Cl substituting for O neighboring the Al vacancy (Cl_{O}–V_{Al}) in sapphire (Al2O3) (charge +1, spin 1/2, about C1 symmetry, nucleus: Al with 6 O at 1.82 to 2.01 Å, 1.88 Å from the atom with the most spin) was studied in r2SCAN on HSE06 geometries (remark: the ground state is unsure), where its e²qQ/h of ²⁷Al equals -2.43 MHz and its integrated spin magnetization in the atom's Voronoi volume equals -0.002 electrons. As substituting for Al (As_{Al}) in w-AlN (charge +1, spin 1/2, about Cs symmetry, nucleus: Al with 4 N at 1.87 to 1.89 Å, 1.88 Å from the atom with the most spin, mean of 2 alike) was studied in PBEsol on HSE06 geometries (remark: this charge is never the stable one), where its e²qQ/h of ²⁷Al equals -2.81 MHz and its integrated spin magnetization in the atom's Voronoi volume equals 0.006 electrons.